At the r2SCAN+rVV10 level, a C atom (in C5H7CuO2; bonded to O and 2 C; one of 2 alike) of the adsorbed product of the step Cu(acac)2 → Cu(acac)* + acac* on bare (111)-oriented aluminum surface (coverage = 0.91/nm2) (remark: the product may have lower forms) shows a bond length C-O of 1.26 Å, a shortest bond length C-C of 1.41 Å, a longest bond length C-C of 1.51 Å and a height above the adsorbate-free surface's top heavy atom of 4.5 Å.